- SmNi₂Sb₂(2 0 1) slab (#129), treated as non-magnetic: r2SCAN E_vac − EF 3.95 eV
- Co₃Pb₅Ge(0 1 0) slab (#12): r2SCAN E_vac − EF 4.10 eV
- LuPt₂Si(1 0 0) slab (#62): r2SCAN E_vac − EF 3.06 eV
- MgPt₂Ga₂(01-11) slab (#164): r2SCAN E_vac − EF 4.14 eV
- CrB-type HfAl(0 6 1) slab: PBEsol E_vac − EF 4.42 eV
- CaIrSi3 (I4mm), (100) surface: r2SCAN E_vac − EF 4.09 eV
- Zr₃P(3 1 0) slab (#86): r2SCAN E_vac − EF 3.25 eV
- LiAu₂Si(1 0 1) slab (#62): r2SCAN E_vac − EF 4.17 eV